Calculated properties

Crystal & Case & Theory & Remark & Result \\
\hline
gaseous Rh(OAc)2 & name: bis(acetato)rhodium & G0W0@ωB97X-D3(BJ)//ωB97X-D3(BJ) & not checked against measurements & negative of the energy of occupied level 19 relative to vacuum, counted from the highest, degenerate levels grouped 30.2 eV; negative of the energy of occupied level 20 relative to vacuum, counted from the highest, degenerate levels grouped 33.5 eV \\
gaseous Ru(PF3)5 & name: pentakis(trifluorophosphine)ruthenium & G0W0@ωB97X-D3(BJ)//ωB97X-D3(BJ) & not checked against measurements & negative of the energy of occupied level 19 relative to vacuum, counted from the highest, degenerate levels grouped 23.1 eV; negative of the energy of occupied level 20 relative to vacuum, counted from the highest, degenerate levels grouped 23.2 eV; negative of the energy of occupied level 21 relative to vacuum, counted from the highest, degenerate levels grouped 38.6 eV; negative of the energy of occupied level 22 relative to vacuum, counted from the highest, degenerate levels grouped 40.1 eV \\
gaseous Mo(cod) & name: (1,5-cyclooctadiene)molybdenum & G0W0@ωB97X-D3(BJ)//ωB97X-D3(BJ) & not checked against measurements & negative of the energy of occupied level 19 relative to vacuum, counted from the highest, degenerate levels grouped 18.7 eV; negative of the energy of occupied level 20 relative to vacuum, counted from the highest, degenerate levels grouped 20.6 eV; negative of the energy of occupied level 21 relative to vacuum, counted from the highest, degenerate levels grouped 21.1 eV; negative of the energy of occupied level 22 relative to vacuum, counted from the highest, degenerate levels grouped 23.1 eV; negative of the energy of occupied level 23 relative to vacuum, counted from the highest, degenerate levels grouped 23.7 eV; negative of the energy of occupied level 24 relative to vacuum, counted from the highest, degenerate levels grouped 24.9 eV \\
gaseous Hf(MeCp)2Me(OMe) & name: methoxo(methyl)bis(methylcyclopentadienyl)hafnium & G0W0@ωB97X-D3(BJ)//ωB97X-D3(BJ) & not checked against measurements & negative of the energy of occupied level 19 relative to vacuum, counted from the highest, degenerate levels grouped 21.3 eV; negative of the energy of occupied level 20 relative to vacuum, counted from the highest, degenerate levels grouped 21.4 eV; negative of the energy of occupied level 21 relative to vacuum, counted from the highest, degenerate levels grouped 22.3 eV; negative of the energy of occupied level 22 relative to vacuum, counted from the highest, degenerate levels grouped 23.8 eV; negative of the energy of occupied level 23 relative to vacuum, counted from the highest, degenerate levels grouped 26.9 eV; negative of the energy of occupied level 24 relative to vacuum, counted from the highest, degenerate levels grouped 29.4 eV \\
gaseous RhCp(PH3) & name: (cyclopentadienyl)(phosphine)rhodium & G0W0@ωB97X-D3(BJ)//ωB97X-D3(BJ) & not checked against measurements; a ground state's spin is unsure & negative of the energy of occupied level 19 relative to vacuum, counted from the highest, degenerate levels grouped 17.3 eV; negative of the energy of occupied level 20 relative to vacuum, counted from the highest, degenerate levels grouped 17.7 eV; negative of the energy of occupied level 21 relative to vacuum, counted from the highest, degenerate levels grouped 21.2 eV; negative of the energy of occupied level 22 relative to vacuum, counted from the highest, degenerate levels grouped 22.2 eV; negative of the energy of occupied level 23 relative to vacuum, counted from the highest, degenerate levels grouped 26.6 eV \\
gaseous MoCl2(PMe3)2 & name: dichlorobis(trimethylphosphine)molybdenum & G0W0@ωB97X-D3(BJ)//ωB97X-D3(BJ) & not checked against measurements; a ground state's spin is unsure & negative of the energy of occupied level 19 relative to vacuum, counted from the highest, degenerate levels grouped 15.1 eV; negative of the energy of occupied level 20 relative to vacuum, counted from the highest, degenerate levels grouped 15.5 eV; negative of the energy of occupied level 21 relative to vacuum, counted from the highest, degenerate levels grouped 18.0 eV; negative of the energy of occupied level 22 relative to vacuum, counted from the highest, degenerate levels grouped 22.4 eV; negative of the energy of occupied level 23 relative to vacuum, counted from the highest, degenerate levels grouped 22.7 eV; negative of the energy of occupied level 24 relative to vacuum, counted from the highest, degenerate levels grouped 24.6 eV \\
gaseous ReBr3 & name: rhenium tribromide & G0W0@ωB97X-D3(BJ)//ωB97X-D3(BJ) & not checked against measurements & negative of the energy of occupied level 19 relative to vacuum, counted from the highest, degenerate levels grouped 24.2 eV; negative of the energy of occupied level 20 relative to vacuum, counted from the highest, degenerate levels grouped 24.6 eV \\
gaseous MoCl2(NMe2) & name: dichloro(dimethylamido)molybdenum & G0W0@ωB97X-D3(BJ)//ωB97X-D3(BJ) & not checked against measurements & negative of the energy of occupied level 19 relative to vacuum, counted from the highest, degenerate levels grouped 21.0 eV; negative of the energy of occupied level 20 relative to vacuum, counted from the highest, degenerate levels grouped 23.9 eV; negative of the energy of occupied level 21 relative to vacuum, counted from the highest, degenerate levels grouped 23.9 eV; negative of the energy of occupied level 22 relative to vacuum, counted from the highest, degenerate levels grouped 28.3 eV \\
gaseous PtHMe(cod) & name: (1,5-cyclooctadiene)hydrido(methyl)platinum & G0W0@ωB97X-D3(BJ)//ωB97X-D3(BJ) & not checked against measurements & negative of the energy of occupied level 19 relative to vacuum, counted from the highest, degenerate levels grouped 20.7 eV; negative of the energy of occupied level 20 relative to vacuum, counted from the highest, degenerate levels grouped 21.9 eV; negative of the energy of occupied level 21 relative to vacuum, counted from the highest, degenerate levels grouped 22.7 eV; negative of the energy of occupied level 22 relative to vacuum, counted from the highest, degenerate levels grouped 24.8 eV; negative of the energy of occupied level 23 relative to vacuum, counted from the highest, degenerate levels grouped 26.4 eV \\
gaseous Ge(hmds) & name: (bis(trimethylsilyl)amido)germanium & G0W0@ωB97X-D3(BJ)//ωB97X-D3(BJ) & not checked against measurements & negative of the energy of occupied level 19 relative to vacuum, counted from the highest, degenerate levels grouped 22.6 eV; negative of the energy of occupied level 20 relative to vacuum, counted from the highest, degenerate levels grouped 22.9 eV; negative of the energy of occupied level 21 relative to vacuum, counted from the highest, degenerate levels grouped 24.9 eV \\
gaseous CuCl(OH) & name: chloro(hydroxo)copper & G0W0@ωB97X-D3(BJ)//ωB97X-D3(BJ) & not checked against measurements & negative of the energy of occupied level 19 relative to vacuum, counted from the highest, degenerate levels grouped 24.5 eV; negative of the energy of occupied level 20 relative to vacuum, counted from the highest, degenerate levels grouped 30.7 eV; negative of the energy of occupied level 21 relative to vacuum, counted from the highest, degenerate levels grouped 31.4 eV \\
gaseous RuCl3 & name: ruthenium trichloride & G0W0@ωB97X-D3(BJ)//ωB97X-D3(BJ) & not checked against measurements & negative of the energy of occupied level 19 relative to vacuum, counted from the highest, degenerate levels grouped 25.5 eV \\